Computed values

free-standing (101) slab of tetragonal (P42/nmc) HfO<sub>2</sub> with 6 cation layers, orientation given for a 3.6 × 3.6 × 5.2 Å bulk cell, uncapped, lutetium doping in the second cation plane, 2 Lu in place of Hf with 1 oxygen vacancy per 45 Å² cell; LDA on r2SCAN+rVV10 geometries (remark: the same calculation in r2SCAN+rVV10 missed its lab check; the doped film is only metastable; includes the doped film's leaving its phase with the dopants in the middle); Lu dopant segregation energy referenced to the mid-film position, negative for favorable segregation -0.147 eV per Lu
the reaction IrCp(CO)2* → IrCp(CO)* + CO* on Ir(111) precovered with 5.0 O per nm², 1.61 nm² cell; r2SCAN+rVV10//rev-vdW-DF2 (remark: the same calculation in rev-vdW-DF2 missed its lab check on clean surfaces' barriers; it binds differently on the clean surface); difference in gas-referenced transition-state energy between the covered and clean surfaces (covered − clean) 0.86 eV
otherwise clean GaN(11-20) surface, reaction NH3(g) + Cl* → NH2* + HCl(g) (exchange with a surface group; the molecule's H atom bonds to the surface group's Cl atom, and the rest of the molecule stays on the surface) at a surface Ga atom, a neighbouring N is H-terminated, 1.14 nm² supercell; r2SCAN+rVV10; ZPE correction to E<sub>ads</sub> (before reaction) 0.14 eV; ZPE correction to the reaction energy from separated reactants to separated products -0.08 eV
gaseous GaBr, name: gallium monobromide; binary-encounter-Bethe (BEB) theory on G0W0 levels//ωB97X-D3(BJ) (remark: this method missed its lab check); maximum total electron ionization cross section σ<sub>max</sub> 8.03 Å²
cubic gallium monoarsenide, manganese-for-gallium substitution (MnGa), charge 0, spin 2, about C3v symmetry, nucleus: As with 3 Ga at 2.43 to 2.44 Å and 1 Mn at 2.50 Å, 2.5 Å from the atom with the most spin, mean of 3 alike; PBEsol on HSE06 geometries; quadrupole coupling constant e²qQ/h of ⁷⁵As -73.4 MHz; Voronoi atomic spin population ρ 0.012 electrons
am-Al<sub>2</sub>O<sub>3</sub> with 7.2 F per nm² of surface, ligand transfer F* + HCOOH → HCOO* + HF, which hands HCOO to a top Al atom (originally bonded to 2 O and 2 F), surface area of 1.11 nm² per cell; rev-vdW-DF2//r2SCAN+rVV10 (remark: not checked against measurements; one patch of a glass that a learned potential made; the surface is metastable, as it has a lower form); energy of the lowest-energy bound state located relative to the separated reactants -1.14 eV
4H-carborundum in P6<sub>3</sub>mc, beryllium-for-silicon substitution paired with a gallium-for-silicon substitution (BeSi–GaSi), 4H polytype, charge 0, spin 1/2, on the hexagonal site of Si and the hexagonal site of Si, about C1 symmetry, nucleus: Si with 4 C at 1.85 to 1.91 Å, 1.85 Å from the atom with the most spin; DD-PBE0 on HSE06 geometries (remark: not fully relaxed; probably depends on the cell's size); Voronoi atomic spin population ρ 0.002 electrons
aqueous oxidation of the Si-As bond of SiH2(OH)-AsH2 (a cluster model of arsenic-doped silicon) by H2O2 with F⁻, 3 extra explicit H2O, preassociated etchant at 1 mol/L, multistep oxidation; ωB97M-V/C-PCM//B3LYP-D4 (remark: this method missed its lab check; the change with temperature is unreliable); log10 of the Eyring rate constant per bond (s⁻¹) at 80 °C and 1 M preassociated etchant 3.1
the second transition state in the aqueous oxidation of the Si-Ge bond of Si(GeH3)(SiH3)(OH)-GeH3 (a cluster model of SiGe) by HO2⁻, 3 further explicit waters, etchant at 1 mol/L, multistep oxidation; at this point: Ge-O forms, Si-Ge breaks, O-O breaks and H transfer; B3LYP-D4/C-PCM; distance between the central Si and the leaving Ge 2.610 angstrom; absolute value of the imaginary frequency 409 cm^-1
reaction [La(C<sub>2</sub>HO<sub>4</sub>)(H<sub>2</sub>O)<sub>7</sub>]²⁺ ⇌ [La(C<sub>2</sub>O<sub>4</sub>)(H<sub>2</sub>O)<sub>7</sub>]⁺ + H⁺ in aqueous solution, ligand, in any protonation state: oxalate; ωB97M-V/C-PCM//B3LYP-D4 with no outer waters and a literature proton hydration energy (remark: the same calculation in ωB97M-V/SMD missed its lab check); acid dissociation exponent at 25 °C -2.4
wurtzite aluminium nitride, boron-for-aluminum substitution (BAl); r2SCAN with HSE06 band edges + a polaron self-interaction correction (remark: the host's gap may be too narrow); charge-state transition level (+/0) referenced to the VBM 0.86 eV; charge-state transition level (+/0) under the CBM 4.74 eV
atomic H adsorbed on Mo(110) precovered with 12.5 CO per nm², 1.12 nm² cell; rev-vdW-DF2; change in work function due to adsorption 0.27 eV; top harmonic vibrational frequency of the adsorbed species 1287 cm^-1
amorphous In-Ga oxide (In:Ga = 1:2), O atom (bonded to 3 Ga; 2.82 Å from the defect) at an O vacancy holding one H (charge -1; as H on metal; the missing O was bonded to 3 Ga; nearest metals Ga at 2.0 Å, Ga at 2.0 Å, Ga at 2.6 Å, In at 3.2 Å and Ga at 3.3 Å); LAK on r2SCAN geometries (remark: such values missed their lab check; a learned potential made the glass; metals trap two of the electrons, and in HSE06 such forms are almost never as stable as charge +1); ¹⁷O quadrupolar coupling constant C_Q 3.97 MHz
Si dangling bond backed by Si_2O, with added SH, in the interface region of HfSiO<sub>4</sub> on a Si(001) substrate, 0.6 Å into the silicon from its lower (001) interface with HfSiO<sub>4</sub> (interface 2); HSE06 hybrid DFT (remark: one site in one model; the site was built around H, so may be tight; a lower structure may be missing; not checked against measurements); free-radical SH binding energy (positive for binding), total charge 0 unchanged 2.68 eV; SH dissociation energy to the free SH radical, Fermi level at the valence-band edge of silicon 2.31 eV; binding energy relative to an isolated SH radical (positive if bound), E<sub>F</sub> at the middle of the Si gap 2.68 eV; energy to remove the bound SH as a free radical, with E<sub>F</sub> at the CBM of Si 2.68 eV
hafnon (hafnium(IV) silicate), aluminum-for-silicon substitution paired with a hydrogen interstitial defect (Al<sub>Si</sub>–H<sub>i</sub>), charge +1, spin 1/2, about C1 symmetry, nucleus: Hf with 8 O at 2.05 to 2.31 Å, 2.2 Å from the atom with the most spin; DD-PBE0 on HSE06 geometries; Voronoi atomic spin population ρ -0.009 electrons
rocksalt magnesium monoxide, lithium-for-magnesium substitution (LiMg), charge +1, spin 1, about Cs symmetry, nucleus: O with 5 Mg at 2.07 to 2.15 Å and 1 Li at 2.15 Å, 2.94 Å from the atom with the most spin; HSE06 hybrid DFT (remark: HSE06, which gave the structure, may spread the hole too far); ¹⁷O hyperfine coupling (A<sub>xx</sub> + A<sub>yy</sub> + A<sub>zz</sub>)/3 -8.85 MHz; axial component of the ¹⁷O hyperfine tensor, (A∥ − A<sub>iso</sub>)/2 -15.1 MHz; eQV_zz/h at the ¹⁷O nucleus -3.68 MHz; asymmetry of the EFG tensor 0.13; Voronoi atomic spin population ρ 0.207 electrons; s-projected spin magnetization within the atom's PAW sphere 0.004 electrons
Sc-doped wurtzite Zn<sub>0.67</sub>Mg<sub>0.33</sub>O with Sc on 8.33% of cation sites and charge-compensating vacancies on 4.17% of cation sites, zero stress, one Zn<sub>26</sub>Mg<sub>16</sub>Sc<sub>4</sub>O<sub>48</sub> special quasirandom structure (SQS); r2SCAN meta-GGA (remark: not checked against measurements); v<sub>L</sub> along c at constant D 6.08 km s⁻¹
amorphous gallium zinc oxide with an atomic Ga:Zn ratio of 5:1, O atom (bonded to 2 Ga and 1 Zn; 3.09 Å from the defect) at interstitial H (charge -1; as a hydroxyl; nearest metals Zn at 2.2 Å, Ga at 2.6 Å, Ga at 2.7 Å, Ga at 2.8 Å and Ga at 2.9 Å); r2SCAN meta-GGA (remark: not checked against measurements; a learned potential made the glass; metals trap two of the electrons; includes a lasting rearrangement of the glass; without the cell's charged background, about 0.2 eV higher per unit of positive charge; with the core hole its sign may differ); initial-state O 1s core-level binding energy shift relative to the O average in the defect-free film -0.10 eV; defect-induced initial-state shift in the O 1s binding energy of the same atom -0.05 eV
SiO<sub>2</sub> on (110) silicon, O atom (bonded to 2 Si at 1.62 Å with an angle of 127°; 2.2 Å from the defect's centre; 5.3 Å into the amorphous SiO2 from the interface) at a Si dangling bond (backed by three O) with added Cl (charge 0; 4.6 Å into the amorphous SiO2 from the interface) in a stack; HSE06 ΔSCF (remark: atoms' shifts narrowly missed their lab check; one small model of the interface); change in the same atom's O 1s binding energy on introducing the defect 0.20 eV
LaAlO<sub>3</sub> glass, one He atom; r2SCAN+rVV10 (remark: not checked against measurements; a learned potential made the glass; in some cells the top is approximate, as no saddle converged, or a lower site may be missing); migration barrier from the lowest-energy site to the highest saddle point on the most favorable path through the glass, median across 5 simulation cells 0.99 eV; E<sub>diff</sub> incl. ZPE (top of easiest path through the glass vs. lowest site, median of 5 cells) 1.00 eV
cubic (zinc-blende) ZnS(110) with a 1:1 H<sub>2</sub>S:top-layer Zn ratio, one third of the H<sub>2</sub>S split to SH + H, surface S atom (bonded to 3 Zn; accepting an H bond from O; 2.0 Å below the adsorbate-free surface's top heavy atom) beside reacted atomic O (turned into OH (with H from the slab, on S)), adsorption density 0.82 nm⁻²; r2SCAN on r2SCAN+rVV10 geometries (remark: the surface is metastable, as it has a lower form; other products may be lower); ground-state q<sub>Bader</sub>(S) -0.98 e; QTAIM charge of S in the presence of the core hole, including the hole's charge -0.61 e
clean rutile-SnO<sub>2</sub>(110) slab, surface O atom (bonded to H and 2 Sn; level with the adsorbate-free surface's top heavy atom) beside reacted hexafluoroacetylacetone (enol) (split into C5HF6O2 (on Sn) and H (on O)), adsorption density 0.78 nm⁻²; HSE06 ΔSCF on r2SCAN+rVV10 geometries (remark: its lab check passed, but had no case like this; other products may be lower); O 1s core ionization energy (relative to the vacuum level of the surface with no adsorbate, calibrated using one experimental peak) 538.68 eV; E<sub>B</sub>(O 1s) − E<sub>B</sub>(substrate O 1s) 1.68 eV
m-zirconium(IV) oxide, scandium-for-zirconium substitution paired with a hydrogen interstitial defect (Sc<sub>Zr</sub>–H<sub>i</sub>), charge +1, spin 1/2, about C1 symmetry, nucleus: O with 3 Zr at 2.06 to 2.17 Å, 2.8 Å from the atom with the most spin; r2SCAN on HSE06 geometries (remark: a lower, rearranged state exists); eQV_zz/h at the ¹⁷O nucleus 0.72 MHz; Voronoi atomic spin population ρ 0.038 electrons
diamond(111), with one H on each top C atom, band of the skeletal bend at N bonded to two C and Hf (mixed with the skeletal bend at Hf bonded to C and three N; symmetric Hf-N stretch of N bonded to two C and Hf; one mode per cell) at the reacting site after the step C-H* + Hf(NMe2)4 → C-Hf(NMe2)3* + HNMe2, 0.9 nm² cell; rev-vdW-DF2 (remark: not checked against measurements; the product may have lower forms); IR intensity per cell from the dynamic dipole normal to the surface 2.2 km/mol